Tl4BaV2O8 [P42/mnm]
functional: r²SCAN+rVV10
net magnetization: 0.0 μ_B/atom